r2SCAN gives a neutral Li interstitial defect in Y3LaO6 (space group No. 146) (30-atom host supercell) a maximum change in position of a host atom of 0.427 Å.
HSE06 gives BaSr3Sn2O8 (space group Amm2) a ΔE_f of -2.46 eV per atom.
LDA gives a neutral N interstitial in InAlN2 (space group Pmn21) (32-atom cell, from the pure elements) (remark: doubtful: it includes the strain energy of another functional's geometry) an E_form of 3.27 eV.
r²SCAN+rVV10+SOC gives a N substitutional on C (next to 6 Ti) in Ti2Nb4TaC7 (space group No. 166) (dopant: N, 4.76%) a density of electronic states g(E) within roughly 0.4 eV on either side of the Fermi level of 0.313 states/eV per atom.
MS1 predicts that a sheet of NaCN4H3O (space group Pmma) (2 layers) has an electron affinity χ of 1.64 eV.
MS-PBEl gives protactinium dioxide(111) surface (space group No. 225) (12.5 Å thick film) a density of electronic states g(E) within roughly 0.2 eV on either side of the Fermi level of 1.120 states/eV per atom.
HISS gives Sn6CuLa2(010) surface (space group No. 38) (4.5 Å thick film) (remark: doubtful) a density of electronic states g(E) within roughly 0.2 eV on either side of the Fermi level of 0.482 states/eV per atom.
PBEsol predicts that a neutral Al-site vacancy (site 5 of 5) in Al5In2P5As2 (space group No. 160) (42-atom host supercell) (remark: doubtful: it relaxed to a cell whose proportions differ from the given one's by over 8%) has a theoretical widest band gap in the vicinity of the Fermi level of 0.855 eV and a theoretical HOMO-LUMO gap of 0.000 eV.
HSE06 gives Ru3TiSc2Si3(010) surface (space group No. 38) (5.8 Å thick film) a workfunction of 3.87 eV.
HSE06 gives Mg2SSe(110) surface (space group No. 122) (10.2 Å thick film) a theoretical band gap E_g of 3.87 eV.
r²SCAN+rVV10 predicts that a Mo substitutional on Ta in TaY3O7 (space group No. 63) (sublattice concentration 1/4) has a net spin magnetic moment per cell of 1 μB and a maximum local spin moment of 0.598 μB.
HLE17 gives ScGa2AlN4 (space group Cmmm) a theoretical widest band gap in the vicinity of the Fermi level of 0.876 eV and a theoretical HOMO-LUMO gap of 0.876 eV.
PBEsol gives an Au substitutional on Ga in rock salt gallium nitride (sublattice concentration 1/16) a theoretical HOMO-LUMO gap of 0.000 eV.
r2SCAN predicts that GaPd2Pt2Fe4Si2Ge (space group No. 107) has a net magnetization of 0.75 μB per atom.
AM05 gives Sb substituting for Ge in MgPt7Ge2Bi2 (space group Fmmm) (1 in 4) (remark: doubtful: it includes the strain energy of another functional's geometry) a substitution energy of -0.08 eV.
SevenNet-l3i5 (machine-learned potential) predicts that Y4CSn2 (space group No. 139) has a K_0 of 65 GPa.
PET-OMat-S (machine-learned potential) gives Pd7ZrAs2(100) surface (space group No. 139) (8.1 Å thick film) an E_surf of 1.17 J m-2.
HSE06 predicts that the (100) surface of Ag2Sn (space group I4/mmm) (3.6 Å film) has a theoretical band gap E_g of 0.00 eV.
HSEsol gives NbZrSb(100) surface (space group No. 62) (14.7 Å thick film) a density of electronic states g(E) within roughly 0.2 eV on either side of the Fermi level of 0.499 states/eV per atom.
r2SCAN gives a neutral Fe vacancy (next to 4 Fe, 6 Ni and 2 Pd) in Fe6PdNi5 (space group Cmmm) (36-atom cell) a density of electronic states g(E) within roughly 0.4 eV on either side of the Fermi level of 0.623 states/eV per atom, a spin polarization near the Fermi level of -57.01 % and a maximum local spin moment of 3.145 μB.
GAM predicts that InZnNiPd (space group No. 216) has a density of electronic states g(E) within roughly 0.2 eV on either side of the Fermi level of 0.491 states/eV per atom, a Fermi velocity averaged over the Fermi surface of 7.183 10⁵ m/s, a Voigt–Reuss–Hill shear modulus of 37.48 GPa, a Hill-averaged Young's modulus of 100.7 GPa, an elastic modulus C11 of 123.0 GPa and an elastic modulus C12 of 99.94 GPa.
r2SCAN gives a neutral Mn-site vacancy (next to 12 Ni) in Ni5CoMn2 (space group No. 123) (32-atom host supercell) a density of electronic states g(E) within roughly 0.4 eV on either side of the Fermi level of 0.719 states/eV per atom, a spin polarization near the Fermi level of -49.05 %, a net spin magnetic moment per cell of 46.22 μB and a maximum local spin moment of 3.691 μB.
mBEEF gives a Cl substitutional on S (3-fold site) in Mn3LiS4F2 (space group No. 164) (sublattice concentration 1/12) (remark: doubtful: it includes the strain energy of another functional's geometry) a substitution energy of -0.55 eV.
r2SCAN predicts that Al4Ni2Co3Ru3(100) surface (space group No. 10) (6.1 Å thick film) (remark: doubtful) has an E_surf of 2.15 J m-2.
PET-OMat-S (machine-learned potential) predicts that MoW4Ta2 (space group No. 8) has an atomic volume of 16.6 Å³ per atom.
MEAM (force field) gives Cu2Co5 (space group No. 166) a minimum optical phonon frequency ω_min at the Γ point (imaginary modes negative) of 55.61 1/cm.
SCAN0 predicts that Cu4ZnCdGe2Te8 (space group C2) has a theoretical band gap E_g of 1.12 eV.
PBEsol gives MnV2Ti(100) surface (space group No. 71) (7.3 Å thick film) a net magnetization of 0.40 μB per atom.
PBEsol predicts that a neutral P-site vacancy (site 1 of 2) in Al5P3Sb2 (space group No. 44) (50-atom cell, μ_i = μ_i(pure element)) (remark: doubtful: it relaxed to a cell whose proportions differ from the given one's by over 8%) has an E_form of 3.33 eV.
vdW-DF gives a Fe substitutional on Cu in delafossite CuScO2 (space group No. 166) (sublattice concentration 1/7) (remark: doubtful: it includes the strain energy of another functional's geometry) a substitution energy of 0.63 eV.
HISS predicts that Nb12TaSb3 (space group No. 47) has a density of electronic states g(E) within roughly 0.4 eV on either side of the Fermi level of 0.479 states/eV per atom.
r2SCAN predicts that a neutral Hf-site vacancy in CoMnNbHf (space group No. 216) (32-atom host supercell) has a density of electronic states g(E) within roughly 0.4 eV on either side of the Fermi level of 0.542 states/eV per atom, a spin polarization near the Fermi level of 41.59 %, a net spin magnetic moment per cell of 6.159 μB and a maximum local spin moment of 1.387 μB.